Simulation summary

- monoclinic ZnSnAsP [Cc], light: 520, lifetime: 1, gap: HSE06, bands: semilocal: a photovoltaic cell's simulation (drift-diffusion, with HSE06's gap and AMSET on r2SCAN's bands) monochromatic cell efficiency η at 520 nm 29.5 %, Voc under 520 nm laser irradiation 0.89 V, zero-bias spectral responsivity (SR) at a laser wavelength of 520 nm 406 mA/W, fill factor under 520 nm laser illumination 82 %